DFT results

We ran r²SCAN+U+rVV10 on AgCuO2 (space group C2/m) and found that its theoretical band-gap energy is 0.0 eV.
We ran r²SCAN on rhombohedral Ni4Ga2Ge5 (space group R-3m) and found that its net spin moment is 0.0 μB per atom.
We ran LDA on monoclinic ZrRhIr2Au2 (space group C2/m) and found that its modulus of elasticity in shear is 85 GPa and its elastic modulus is 230 GPa.
We ran r²SCAN+rVV10 on cubic Cs6CdCl8 (space group Fm-3m) and found that its energy of the self-trapped hole level above the valence band maximum is 3.01 eV, its energy gain upon hole self-trapping is 1.19 eV and its activation energy for hole hopping is 0.31 eV.
When triclinic ordered Sn0.5Ge0.5OF2 (space group P-1) is calculated with r²SCAN+rVV10, the mean atomic volume is 12 Å³/atom.
When orthorhombic Hf10Ge4Si8SbTe (space group Pmmn) is calculated with r²SCAN, the net spin moment is 0.0 μB per atom.
When hexagonal Ni3Ir4Zn (space group P-6m2) is calculated with r²SCAN, the mean atomic volume is 13 Å³/atom.
When triclinic Lu27In7ZrN35H (space group P1) is calculated with r²SCAN, the net spin moment is 0.0 μB per atom.